Simulation summary

- MnCd2MgS4 (space group Pm, monoclinic): PBEsol lowest optical phonon at the zone centre (negative if imaginary) 41.62 cm⁻¹
- Bi2Mg2Yb (space group P-3m1, trigonal), +1.2% (0001) biaxial strain: PBE lowest optical phonon at the zone centre (negative if imaginary) 55.08 cm⁻¹